With PBEsol on HSE06 geometries, we obtain for a substitutional Rh impurity at the Al site in α-Al2O3 (R-3c) (charge state +2, total spin 1, approximate point group C1) a spin population summed over all Al atoms of 0.04 electrons, a spin population summed over all O atoms of 1.01 electrons and a spin population summed over all Rh atoms of 0.95 electrons.

With hybrid DFT (HSE06), we obtain for the Ga-Zr pair (Ga_Al–Zr_Al) in Al1 N1 (q = 0, S = 1/2, approximate Cs symmetry) a spin population summed over all Al atoms of 0.16 electrons, a spin population summed over all Ga atoms of 0.01 electrons, a spin population summed over all N atoms of 0.22 electrons and a spin population summed over all Zr atoms of 0.60 electrons.